First-principles data

Calculations on CaCoGa4 (#51) with DFT-r2SCAN yield an avg. Bader vol. (Ca) of 13.6 Å3, an avg. Bader vol. (Co) of 14.6 Å3 and an avg. Bader vol. (Ga) of 18.4 Å3.
Calculations on HfZrNi2Pd2In2 (#115) with DFT-r2SCAN yield an avg. Bader vol. (Hf) of 13.6 Å3, an avg. Bader vol. (Zr) of 13.7 Å3, an avg. Bader vol. (Ni) of 15.7 Å3, an avg. Bader vol. (Pd) of 19.4 Å3 and an avg. Bader vol. (In) of 17.4 Å3.
Calculations on LiEuB3S6 (#9) with DFT-r2SCAN yield an avg. Bader vol. (Li) of 4.0 Å3, an avg. Bader vol. (Eu) of 20.8 Å3, an avg. Bader vol. (B) of 4.3 Å3 and an avg. Bader vol. (S) of 31.5 Å3.
With DFT-r2SCAN, we obtain for GdWO4Br (#2) an avg. Bader vol. (Gd) of 15.0 Å3, an avg. Bader vol. (W) of 11.2 Å3, an avg. Bader vol. (O) of 16.3 Å3 and an avg. Bader vol. (Br) of 36.2 Å3.
With DFT-r2SCAN, we obtain for Li4Ca2MgSi2N6 (#12) an avg. Bader vol. (Li) of 3.1 Å3, an avg. Bader vol. (Ca) of 11.5 Å3, an avg. Bader vol. (Mg) of 5.5 Å3, an avg. Bader vol. (Si) of 3.5 Å3 and an avg. Bader vol. (N) of 18.7 Å3.
Calculations on Zr4GeTe5 (C2/m) with r2SCAN+rVV10 yield an avg. Bader vol. (Zr) of 15.2 Å3, an avg. Bader vol. (Ge) of 27.1 Å3 and an avg. Bader vol. (Te) of 37.1 Å3.
With r2SCAN+rVV10, we obtain for CsRb2Ge2I7 (#12) an avg. Bader vol. (Cs) of 41.2 Å3, an avg. Bader vol. (Rb) of 31.9 Å3, an avg. Bader vol. (Ge) of 18.7 Å3 and an avg. Bader vol. (I) of 50.9 Å3.
Calculations on Pb2MnI6 (#162) with r2SCAN+U+rVV10 yield an avg. Bader vol. (Pb) of 26.6 Å3, an avg. Bader vol. (Mn) of 14.1 Å3 and an avg. Bader vol. (I) of 48.3 Å3.